{"compound": "ZnEt2 adsorbed on aminated monoclinic HfO2(001), with 3.8 bridging NH2 and 3.8 bridging OH per nm²", "system": "coverage 0.95 per nm², intact", "method": "r2SCAN+rVV10", "remark": "the surface is metastable, as it has a lower form", "shortest bond from adsorbate Zn to surface O [Å]": 2.18, "maximum change in Zn–C bond length upon adsorption [Å]": 0.041}
{"compound": "ZnMe2 adsorbed on amorphous Al2O3 with 7.2 OH per nm²", "system": "coverage 0.90 per nm², intact", "method": "r2SCAN+rVV10", "remark": "one small patch, and a learned potential made the glass; the surface is metastable, as it has a lower form", "shortest bond from adsorbate Zn to surface O [Å]": 2.35, "maximum change in Zn–C bond length upon adsorption [Å]": 0.038}